Simulation summary

When a Zn atom (neighbours O at 1.94, 1.95, 2.05, 2.18 and 2.36 Å; nearest metal Zn at 2.74 Å; 4.52 Å from the defect) at interstitial H (charge 0; as H on metal; nearest metals Zn at 1.7 Å, Zn at 1.7 Å, Zn at 2.6 Å, Zn at 2.7 Å and Zn at 3.0 Å) in amorphous InGaZnO₄ generated with a cooling rate of 270 K/ps is calculated with r²SCAN (remark: a learned potential made the glass; this form is never the stable one in HSE06), the s-like net spin within the atom's PAW radius is -0.003 electrons, the p-electron spin moment of the atom within its PAW sphere is 0.003 electrons and the l = 2 spin population in the atom's PAW augmentation sphere is 0.017 electrons.